1. monoclinic VGa4O8 (C2/m): r2SCAN+U net magnetization 0.08 μB per atom
2. orthorhombic MgCaSrP2 (Cmc21), at a temperature of 300 K: r2SCAN+rVV10 lattice thermal conductivity 3.5 W/mK, κ_lat without phonon-isotope scattering 3.5 W/mK, lattice thermal conductivity at a grain size of 100 nm 2.4 W/mK, lattice contribution to the thermal diffusivity 2.3 mm²/s, heat capacity at constant volume (C_v) 1.54 MJ/(m³ K), heat-capacity-weighted anharmonic phonon linewidth as a percentage of frequency 1.6
3. tetragonal HfBaN2 (P4/nmm): DFT (r2SCAN) single-axis rms displacement u_rms (Ba, 298 K) 0.093 Å, single-axis rms displacement u_rms (Hf, 298 K) 0.061 Å, single-axis rms displacement u_rms (N, 298 K) 0.091 Å
4. triclinic CuGeF6 (P-1), at a temperature of 600 K: DFT (r2SCAN) κ_L along a 2.9 W/mK, lattice thermal conductivity along [010] 2.2 W/mK, lattice thermal conductivity along the c axis 3.5 W/mK